crystal	case	theory	remark	magnitude of the difference between its faces' vacuum levels [eV]
vacuum-separated HfO2 (-111) slab containing 5 cation layers and constructed from the monoclinic structure (space group P21/c)	with 2 NH in place of 2 O per face in a 44 Å² surface unit cell	r²SCAN on r²SCAN+rVV10 geometries	not checked against measurements; sensitive to the arrangement of H	0.00
vacuum-separated ZrO2 (100) slab containing 6 cation layers and constructed from the monoclinic structure (space group P21/c)	with 1 NH in place of 1 O per face in a 28 Å² surface unit cell	LDA on r²SCAN+rVV10 geometries	not checked against measurements; sensitive to the arrangement of H	0.00